Calculations on SiAs2O7 (P6_3/m, No. 176) with DFT-r2SCAN (remark: doubtful) yield an E_f of -1.7 eV per atom.
Calculations on ScGa2 (Fd-3m) with PET-OMAD-S (machine-learned potential) yield an E_f of -0.6 eV per atom.
With vdW-DF-C09, we obtain for PtCoGeSi (P4mm) (remark: doubtful: it includes the strain energy of another functional's geometry) an E_f of -0.3 eV per atom.
With DFT-PBEsol, we obtain for PtNiSi2 (Pmc2_1, No. 26) (remark: doubtful: it includes the strain energy of another functional's geometry) an E_f of -0.6 eV per atom.
With DFT-r2SCAN, we obtain for BaSr2Si6N2O12 (P-3) an E_f of -2.9 eV per atom.
Calculations on ordered Ge0.5Si0.5O2 (Cmmm, No. 65) with DFT-PBEsol (remark: doubtful: it includes the strain energy of another functional's geometry) yield an E_f of -2.2 eV per atom.
Calculations on ordered Sn0.5Si0.5O2 (I4_1/amd, No. 141) with PBE+D3(BJ) (remark: doubtful: it includes the strain energy of another functional's geometry) yield an E_f of -2.2 eV per atom.
With rev-vdW-DF2, we obtain for a nanosheet of ordered GeTe0.5Se0.5 (Pmc2_1, No. 26) (1 layer) an E_f of 0.0 eV per atom.
With DFT-PBE, we obtain for Sc3Ga2N5 (C2/m) (remark: doubtful: it includes the strain energy of another functional's geometry) an E_f of -1.3 eV per atom.
Calculations on Co3Cu3Cd2N2 (P-4m2, No. 115) with DFT (LDA) (remark: doubtful: it includes the strain energy of another functional's geometry) yield an E_f of 0.0 eV per atom.
Calculations on In5AlSb6 (Cm, No. 8) with SevenNet-0+D3(BJ) (machine-learned potential) yield an E_f of 0.0 eV per atom.
Calculations on CdHg2ZnS4 (Cm) with MACE-MPA-0 (machine-learned potential) yield an E_f of -0.4 eV per atom.